Crystal	Space group	Case	Theory	Remark	Result
CoCu3Al6	P3m1, trigonal	Hg replacing Al (site 6 of 6), substitution level 1/18	DFT (PBEsol)	-	near-Fermi-level density of states (DOS, window half-width ≈ 0.4 eV) 0.217 states/eV per atom
Ag6SiSO8	I4_1/amd, tetragonal	-	N12	-	calculated largest eigenvalue gap in the neighborhood of the Fermi level 1.008 eV; calculated energy gap between occupied and unoccupied states 0.015 eV
K2NaScF6	I4/m, tetragonal	(100) facet, slab thickness = 8.9 Å	DFT (PBEsol)	-	calculated energy band gap 5.00 eV
NiNbGe2	P4/nmm	neutral Ge vacancy (4-fold site), 32-atom cell	DFT (r2SCAN)	doubtful	total magnetization of the cell 2.691 Bohr magnetons
Y3Ag8	C2/m, monoclinic	(110) facet, slab thickness = 7.6 Å	HISS	doubtful: the cells may differ in a second way, such as a distortion that only some of them made, so their differences needn't come from the stated change	electron work function 3.71 eV
CaLa2RhS5O	P1, triclinic	-	DFT (r2SCAN)	-	volume 21.1 A^3/atom
Y2IrGe	P2_1/m, monoclinic	-	DFT (LDA)	doubtful: it includes the strain energy of another functional's geometry	formation enthalpy -0.89 eV/atom
PdAu8	I4/mmm, tetragonal	(110) facet, slab thickness = 6.1 Å	hybrid DFT (HSE06)	doubtful: it includes the strain energy of another functional's geometry	surface energy γ 0.99 J/m^2